Simulation summary

C14H12N2O4 (P-1) (-1.6% biaxial strain in the (001) plane) was studied in rVV10 (remark: doubtful: the cell isn't fully relaxed), where its hole conductivity effective mass (directional harmonic mean) equals 3.580 mₑ, its strain energy E_s equals 0.262 meV/atom and its mean biaxial stress (tension positive) equals -0.123 GPa.
Within DFT-PBEsol, AgK5O2Se (P4/mmm) (remark: doubtful) is found to have a hole conductivity effective mass (directional harmonic mean) of 2.036 mₑ.
Mg2In2Se3Te2 (P-3m1) was studied in r²SCAN+D3(BJ), where its hole conductivity effective mass (directional harmonic mean) equals 0.362 mₑ.
Within DFT (LDA), CSe2 (P42/mnm) (at 3 GPa) (remark: doubtful) is found to have a hole conductivity effective mass (directional harmonic mean) of 0.552 mₑ.
Within DFT-PBEsol, ZnO (P3m1) (+2.4% uniaxial strain along [11-20]) is found to have a hole conductivity effective mass (directional harmonic mean) of 0.359 mₑ, a median photon energy of the optical transitions of 5.697 eV, a strain energy E_s of 2.343 meV/atom and a uniaxial stress σ (positive in tension) of 2.667 GPa. In the lab, unstrained ZnO (wurtzite, P63mc) shows a hole mass of 0.59 m_e.
SnS2 (R-3m) (+1.5% biaxial strain in the (10-10) plane) was studied in r²SCAN+D3(BJ) (remark: doubtful), where its hole conductivity effective mass (directional harmonic mean) equals 1.425 mₑ.
Within DFT (LDA), NaHS (Cmme) is found to have a hole conductivity effective mass (directional harmonic mean) of 1.285 mₑ.
Within DFT-PBEsol, AuSbS2 (Pnma) (at 3 GPa) is found to have a hole conductivity effective mass (directional harmonic mean) of 0.776 mₑ and a median photon energy of the optical transitions of 2.665 eV.